DFT results

Calculations on an antiparallel bilayer of HfS2 on GaS sliding from AbbA BaC to AbbA CbA stacking (sites lettered from the bottom, anions in capitals, strained to a common lattice) with DFT-LDA (remark: not checked against measurements) yield a peak interlayer shear stress (out of AbbA CbA stacking) of 498 MPa.

With r2SCAN ΔSCF on HSE06 geometries, we obtain for a Si atom (bonded to 1 H at 1.55 Å, 1 O at 1.68 Å and 3 Si at 2.36 to 2.58 Å; bonded to the added H; 0.6 Å into the Si0.75Ge0.25 from the interface) at interstitial H (charge -1; 0.2 Å into the amorphous SiO2 from the interface) in a stack of SiO2 on (001)-oriented Si0.75Ge0.25 strained to match the silicon lattice (remark: atoms' shifts narrowly missed their lab check; one small model of the interface; the alloy is an ordered stand-in; the frozen core made Si's shifts 12% too large in test molecules) a Si 2p core-level shift relative to the mean binding energy inside defect-free Si0.75Ge0.25 of 0.26 eV.

With DFT (r2SCAN), we obtain for the C_O-H_i associate in hafnium zirconium oxide (HfZrO4) (space group Pc, no. 7) (polar orthorhombic phase, Hf and Zr in alternate (001) planes, charge +1, at a 3-fold site of O, C1 symmetry, local vibrational mode: the 3rd highest of 4, a bend or wag of H across its bond to C) (remark: the structure may be metastable in r2SCAN) a harmonic isotope shift ν(¹³C) − ν(¹²C) for substitution of the defect C atom of -12.3 cm-1.

Calculations on tetrakis(dimethylamido)hafnium adsorbed on a full inhibitor layer of butanethiol (bound by BuSH → C4H9S* + ½ H2; 5.7 per nm²), less one molecule per cell, on bare Ru(0001) surface (1.57 nm² cell, gas at 10 Pa) with transition-state theory on optB88-vdW//r2SCAN+rVV10 (remark: not checked against measurements; with estimated vibrations) yield a lg θeq for molecular adsorption at 250 °C, with no reactions considered of -7.1.

Calculations on a Ga atom (neighbours O at 1.80, 1.82, 1.88 and 1.89 Å; nearest metal Ga at 2.98 Å; 4.26 Å from the defect) at an O vacancy (charge +1; the missing O was bonded to 3 Ga; nearest metals Ga at 1.6 Å, Ga at 1.9 Å, Ga at 2.2 Å, Zn at 3.4 Å and Ga at 3.5 Å) in amorphous Ga-Zn mixed oxide with a molar Ga-to-Zn ratio of 2:1 with HSE06 on r2SCAN geometries (remark: not checked against measurements; a learned potential made the glass; this method's Ga and In couplings were 30 to 70% too small in two measured radicals; the isotropic part lacks core polarization; this form is never the stable one in HSE06) yield an isotropic average Tr(A)/3 of the ⁶⁹Ga hyperfine tensor of 19.2 MHz, a ⁶⁹Ga principal HFCC (smallest in magnitude) of 17.4 MHz, an intermediate-magnitude principal value of the ⁶⁹Ga hyperfine tensor of 17.9 MHz and a principal value of A(⁶⁹Ga) with the largest magnitude of 22.1 MHz.

Calculations on the gas-phase ligand exchange Rh(hfac)(CO)2 + Al(CH3)3 → Rh(CH3)(CO)2 + Al(hfac)(CH3)2 (hfac: hexafluoroacetylacetonate) with ωB97X-D3(BJ) yield a r(Rh–O) of the reacting bond in the first reactant of 2.05 angstrom, a BO_Mayer(Rh–O) of the reacting bond in reactant 1 of 0.74, a Rh Hirshfeld charge (first reactant) of 0.25 e, a length of the reacting Al–C bond in the second reactant of 1.96 angstrom, an Al-C Mayer BO (reacting bond, reactant 2) of 1.05 and a Hirshfeld charge of the aluminum atom in the second reactant of 0.59 e.

Calculations on oxygen vacancy, low-density amorphous InGaZnO4, 5.53 g/cc (168-atom sample no. 5) with HISS + transition-state theory with r2SCAN prefactors (remark: a learned potential made the glass; not checked against measurements; corrected for the glass's own relaxation) yield a log10 of the effective defect diffusivity in cm²/s at 100 °C, Fermi level at the conduction band minimum, including trapping at charge 0 of -26.9, a log10 of the effective defect diffusivity in cm²/s at 200 °C, Fermi level at the conduction band minimum, including trapping at charge 0 of -21.2, a log10 of the effective defect diffusivity in cm²/s at 300 °C, Fermi level at the conduction band minimum, including trapping at charge 0 of -17.5 and a log10 of the effective defect diffusivity in cm²/s at 400 °C, Fermi level at the conduction band minimum, including trapping at charge 0 of -14.9.

Calculations on the etch step *Al + *NH + HCl(g) + H2O(g) → *Al-Cl + *NH-H + H2O(g) (HCl splitting its H-Cl bond over Al and NH, with H2O as the proton's relay) on (10-10) face of AlN with one F adsorbed on each topmost Al site and one H on each topmost N site (0.93 nm² cell) with HSE06-D3(BJ)//r2SCAN+rVV10 (remark: not checked against measurements) yield an energy of co-adsorption of both molecules prior to reaction (exothermic negative) of -1.07 eV, an overall reaction energy (isolated reactants to isolated products) of 1.57 eV and a final-state energy relative to the separated reactants (products still adsorbed) of 0.96 eV.

With ωB97M-V//r2SCAN+rVV10, we obtain for the reaction PH3 → PH2* + H* (with the H going to the surface's O, opening one of the surface's Si-O bonds) on non-crystalline SiO2 with 4.1 surface OH groups per square nanometer (1.45 nm² cell) (remark: not checked against measurements; one patch of a glass that a learned potential made; the slab has a lower form) an energy change of reaction from isolated reactants to adsorbed products of 0.71 eV.

With ωB97M-V/SMD//B3LYP-D4, we obtain for the first intermediate in the aqueous cleavage of the Si-Si bond of SiH-Si at a corner of a ten-atom cage cut from silicon and capped with H, as on a (111) face (a cluster model of silicon) by F⁻ (3 further explicit waters, etchant at 1 mol/L, associative path; at this point: adduct) a Wiberg index of the scissile Si–Si bond to the leaving group of 0.85, an IAO charge on the central Si atom of 0.27 e, a net atomic charge of the leaving Si from IAO population analysis of 0.10 e and a Si-F Wiberg bond order (new bond) of 0.17.

With r2SCAN-D4//ωB97X-D3(BJ), we obtain for the gas-phase dissociative ionization e⁻ + B(vinyl) → B + C2H3⁺ + 2 e⁻ (remark: not checked against measurements) a thermochemical onset at 0 K of 12.78 eV.

Calculations on the appearance of Cl⁺ from gaseous PtCl3 under electron impact (co-products: PtCl2 + 2 e⁻) with ωB97M-V//ωB97X-D3(BJ) (remark: not checked against measurements) yield a thermochemical onset at 0 K of 14.82 eV.

Calculations on BH2Cl* → BHCl* + H* on Mo(321) with RPBE//rev-vdW-DF2 (remark: further bonds break past the saddle) yield a reaction barrier measured from the adsorbed reactant of 0.40 eV and an apparent activation barrier, referenced to the gas-phase reactant of -1.60 eV.

With DFT (PBEsol), we obtain for off-center H on Si's site in TaSi2 (space group P6222) (remark: not checked against measurements) a relative formation energy of H (most stable site = 0) under extreme Ta-rich conditions, at which a native defect forms at no energy cost of 0.06 eV, a relative formation energy of H (most stable site = 0) under extreme Si-rich conditions, at which a native defect forms at no energy cost of 2.65 eV and a defect formation energy relative to the lowest-energy H site, with chemical potentials halfway between their extremes of 1.10 eV.

Calculations on an O atom (bonded to 2 Ga and 2 Zn at 1.89 to 2.17 Å) in amorphous multicomponent oxide with In, Ga and Zn cations in a mole ratio of 1:2:1 (defect-free, quenched sample 3) with HSE06 on r2SCAN geometries (remark: such values missed their lab check; a learned potential made the glass) yield a ¹⁷O C_Q of 4.46 MHz.

Calculations on the gas-phase dissociative ionization e⁻ + Fe(CO)(NO) → Fe(NO)⁺ + CO + 2 e⁻ with r2SCAN-D4//ωB97X-D3(BJ) (remark: not checked against measurements) yield a thermochemical onset at 0 K of 9.20 eV.

With HSE06//r2SCAN+rVV10, we obtain for the reaction HF(g) → HF(surface, split or whole) on rearranged form of bare β-Ga2O3(010), after adsorbing 7.3 HF per nm² (1.37 nm² cell) (remark: not checked against measurements; a rebuilt layer, which a real surface needn't reach) a cumulative average reaction energy up to this coverage, starting from zero of -1.56 eV and a coverage-averaged reaction energy, 5.1 nm⁻² → this coverage of -1.10 eV.

Calculations on perovskite-type LaLuO3 ((001) film at -2% biaxial strain, space group P21/m) with DFT (PBEsol) (remark: not checked against measurements) yield a deformation energy vs. the unstressed lattice of 50.1 meV per formula unit and an average biaxial stress (+ tensile, − compressive) of -5.7 GPa.

Calculations on the reaction O-H* + MoO2Cl2 → O-MoO2Cl* + HCl at a full inhibitor layer of (dimethylamino)trimethylsilane (bound by SiMe3(NMe2) + H* → SiC3H9* + C2H7N; 2.7 per nm²) on amorphous MoO3 with 4.1 OH per nm² (a model of molybdenum's native oxide) (1.46 nm² cell) with HSE06-D3(BJ)//r2SCAN+rVV10 (remark: not checked against measurements; a surface atom is drawn up, over an unknown barrier; one patch of a glass that a learned potential made) yield an overall reaction energy, separated reactants to separated products of 0.07 eV.

With r2SCAN-D4/SMD//B3LYP-D4 with no outer waters, we obtain for the aqueous conversion of [Cu(C2H3N3)(H2O)5]²⁺ (octahedral, doublet, ligand bound by 1 ring N, protonated at ring N) to [Cu(C2H3N3)(H2O)3]²⁺ (square planar, doublet, ligand bound by 1 ring N, protonated at ring N) (balanced by liquid water; ligand, in any protonation state: 1,2,4-triazole) (remark: not checked against measurements) a standard free energy change ΔG° at 25 °C of 25.5 kJ mol⁻¹.

Calculations on the reaction Si-O + HBr → Si-Br + H-O of one molecule with one Si-O bond in amorphous organosilicate dielectric (SiCOH) averaging 0.67 methyl groups per silicon atom (simulated as Si27C18O45H54) (at one 1.62 Å bond picked as typical, with the attacked Si bonded to 3 O and 1 C, and the leaving O to 2 Si at an angle of 150° to the bond, before the molecule comes) with r2SCAN+rVV10 (remark: the glass is a bond-switching model) yield a QTAIM charge of the attacked Si center of 3.16 e and an atoms-in-molecules (AIM) net charge of the leaving oxygen of -1.64 e.

Calculations on a Si atom (bonded to 4 C at 1.78 to 1.93 Å; 1.8 Å from the defect's centre; 1.3 Å into the 4H-SiC from the interface at the C face (000-1) of 4H-SiC) at a C dangling bond (backed by three Si) (charge -1; 0.8 Å into the 4H-SiC from the interface at the C face (000-1) of 4H-SiC) in a stack of model 3 of a 4H-SiC slab with SiO2-covered polar surfaces with r2SCAN ΔSCF on HSE06 geometries (remark: atoms' shifts narrowly missed their lab check; one small model of the interface; the frozen core made Si's shifts 12% too large in test molecules) yield a Si 2p chemical shift relative to the same atom in the absence of the defect of -1.02 eV.

Calculations on a Ga atom (neighbours O at 1.80, 1.85 and 1.87 Å; nearest metal Ga at 2.90 Å; 1.66 Å from the defect) at an O vacancy (charge +1; the missing O was bonded to 3 Ga; nearest metals Ga at 1.7 Å, Ga at 1.9 Å, Ga at 2.2 Å, Ga at 3.4 Å and Ga at 3.5 Å) in amorphous In-Ga mixed oxide with a molar In-to-Ga ratio of 1:5 with DFT (r2SCAN) (remark: a learned potential made the glass; this form is never the stable one in HSE06) yield a s-projected atomic spin population (PAW sphere) of 0.050 electrons, a p spin population ρp inside the atom's PAW sphere of 0.070 electrons and a nd↑ − nd↓ in the atom's PAW sphere of 0.015 electrons.

Calculations on gaseous InH3(PH3) (name: trihydrido(phosphine)indium) with ωB97M-V//ωB97X-D3(BJ) yield a cation total energy change from the neutral's equilibrium geometry to its own (a weakly bound complex of fragments) of -2.48 eV.